First-principles data

crystal	symmetry	case	theory	result
TiIrAl$_{3}$	No. 156	-	DFT-PBEsol	in-plane ρλ product 19.70 10⁻¹⁶ Ω m²; ρ$_{0}$ × λ (∥ c) 12.23 10⁻¹⁶ Ω m²; ν (Hill average) 0.295; longitudinal sound velocity v$_{l}$ (polycrystalline) 5.918 km/s; polycrystalline transverse sound velocity 3.191 km/s; θ$_{D}$^el 414.8 K
HfNbC	No. 160	-	DFT (r2SCAN)	in-plane ρλ product 12.48 10⁻¹⁶ Ω m²; ρ$_{0}$ × λ (∥ c) 8.375 10⁻¹⁶ Ω m²
WTiSi2	P4mm	on the lattice of WMoSi2	DFT-PBEsol	in-plane ρλ product 8.452 10⁻¹⁶ Ω m²; ρ$_{0}$ × λ (∥ c) 22.40 10⁻¹⁶ Ω m²
WVIr$_{2}$	No. 123	-	DFT (r2SCAN)	in-plane ρλ product 5.713 10⁻¹⁶ Ω m²; ρ$_{0}$ × λ (∥ c) 9.151 10⁻¹⁶ Ω m²
Sc$_{2}$HfAlN	No. 123	-	DFT-PBEsol	in-plane ρλ product 14.16 10⁻¹⁶ Ω m²; ρ$_{0}$ × λ (∥ c) 14.20 10⁻¹⁶ Ω m²; ν (Hill average) 0.219; longitudinal sound velocity v$_{l}$ (polycrystalline) 6.405 km/s; polycrystalline transverse sound velocity 3.843 km/s; θ$_{D}$^el 496.6 K
CaRuSn	P4/nmm	-	DFT-PBEsol	in-plane ρλ product 29.91 10⁻¹⁶ Ω m²; ρ$_{0}$ × λ (∥ c) 104.4 10⁻¹⁶ Ω m²; ν (Hill average) 0.283; longitudinal sound velocity v$_{l}$ (polycrystalline) 4.005 km/s; polycrystalline transverse sound velocity 2.204 km/s; θ$_{D}$^el 256.7 K
AuCuAl	No. 156	-	DFT (r2SCAN)	in-plane ρλ product 9.551 10⁻¹⁶ Ω m²; ρ$_{0}$ × λ (∥ c) 10.13 10⁻¹⁶ Ω m²
TiCuRhGa	I-4m2	on the lattice of TiIrRhGa	DFT (r2SCAN)	in-plane ρλ product 12.99 10⁻¹⁶ Ω m²; ρ$_{0}$ × λ (∥ c) 19.19 10⁻¹⁶ Ω m²
Zr$_{4}$TiCu	No. 123	-	DFT-PBEsol	in-plane ρλ product 9.563 10⁻¹⁶ Ω m²; ρ$_{0}$ × λ (∥ c) 14.85 10⁻¹⁶ Ω m²; ν (Hill average) 0.353; longitudinal sound velocity v$_{l}$ (polycrystalline) 4.763 km/s; polycrystalline transverse sound velocity 2.270 km/s; θ$_{D}$^el 282.4 K
RuAuZn$_{2}$	No. 123	-	DFT (r2SCAN)	in-plane ρλ product 10.12 10⁻¹⁶ Ω m²; ρ$_{0}$ × λ (∥ c) 20.36 10⁻¹⁶ Ω m²
TiNbWAl	No. 99	-	DFT (r2SCAN)	in-plane ρλ product 20.88 10⁻¹⁶ Ω m²; ρ$_{0}$ × λ (∥ c) 30.15 10⁻¹⁶ Ω m²
Al$_{2}$LaPtGa	No. 107	-	DFT-PBEsol	in-plane ρλ product 13.42 10⁻¹⁶ Ω m²; ρ$_{0}$ × λ (∥ c) 21.31 10⁻¹⁶ Ω m²; ν (Hill average) 0.289; longitudinal sound velocity v$_{l}$ (polycrystalline) 4.641 km/s; polycrystalline transverse sound velocity 2.528 km/s; θ$_{D}$^el 310.9 K
Ta2MoPd	P4/mmm	-	DFT (r2SCAN)	in-plane ρλ product 9.446 10⁻¹⁶ Ω m²; ρ$_{0}$ × λ (∥ c) 7.841 10⁻¹⁶ Ω m²
Cu$_{3}$Sc	No. 139	-	DFT-PBEsol	in-plane ρλ product 9.623 10⁻¹⁶ Ω m²; ρ$_{0}$ × λ (∥ c) 17.83 10⁻¹⁶ Ω m²
WNbC	No. 164	-	DFT-PBEsol	in-plane ρλ product 11.06 10⁻¹⁶ Ω m²; ρ$_{0}$ × λ (∥ c) 10.69 10⁻¹⁶ Ω m²; ν (Hill average) 0.266; longitudinal sound velocity v$_{l}$ (polycrystalline) 6.273 km/s; polycrystalline transverse sound velocity 3.542 km/s; θ$_{D}$^el 498.5 K
Lu$_{2}$AsTe	No. 160	-	DFT (r2SCAN)	in-plane ρλ product 17.37 10⁻¹⁶ Ω m²; ρ$_{0}$ × λ (∥ c) 77.07 10⁻¹⁶ Ω m²
LaPtAlSi$_{2}$	No. 107	-	DFT-PBEsol	in-plane ρλ product 13.38 10⁻¹⁶ Ω m²; ρ$_{0}$ × λ (∥ c) 24.08 10⁻¹⁶ Ω m²; ν (Hill average) 0.297; longitudinal sound velocity v$_{l}$ (polycrystalline) 5.076 km/s; polycrystalline transverse sound velocity 2.729 km/s; θ$_{D}$^el 341.9 K
Sc$_{3}$ZrAs$_{2}$	No. 115	-	DFT-PBEsol	in-plane ρλ product 13.08 10⁻¹⁶ Ω m²; ρ$_{0}$ × λ (∥ c) 36.32 10⁻¹⁶ Ω m²; ν (Hill average) 0.262; longitudinal sound velocity v$_{l}$ (polycrystalline) 5.670 km/s; polycrystalline transverse sound velocity 3.219 km/s; θ$_{D}$^el 396.5 K
HfRu$_{2}$Sb	No. 123	-	DFT (r2SCAN)	in-plane ρλ product 39.26 10⁻¹⁶ Ω m²; ρ$_{0}$ × λ (∥ c) 10.62 10⁻¹⁶ Ω m²
Lu$_{2}$SnSe	No. 166	constrained to the La$_{2}$SnSe lattice	DFT-PBEsol	in-plane ρλ product 61.66 10⁻¹⁶ Ω m²; ρ$_{0}$ × λ (∥ c) 85.37 10⁻¹⁶ Ω m²
Ni2GaSi	P4/mmm	-	DFT (r2SCAN)	in-plane ρλ product 9.459 10⁻¹⁶ Ω m²; ρ$_{0}$ × λ (∥ c) 16.46 10⁻¹⁶ Ω m²
LaAu$_{3}$Cu$_{2}$	No. 191	-	DFT-PBEsol	in-plane ρλ product 15.88 10⁻¹⁶ Ω m²; ρ$_{0}$ × λ (∥ c) 7.004 10⁻¹⁶ Ω m²; ν (Hill average) 0.368; longitudinal sound velocity v$_{l}$ (polycrystalline) 3.703 km/s; polycrystalline transverse sound velocity 1.694 km/s; θ$_{D}$^el 215.7 K
MgLa2Al	P4/mmm	-	DFT (r2SCAN)	in-plane ρλ product 27.01 10⁻¹⁶ Ω m²; ρ$_{0}$ × λ (∥ c) 16.57 10⁻¹⁶ Ω m²
NiCu$_{2}$	No. 139	-	DFT (r2SCAN)	in-plane ρλ product 6.048 10⁻¹⁶ Ω m²; ρ$_{0}$ × λ (∥ c) 8.577 10⁻¹⁶ Ω m²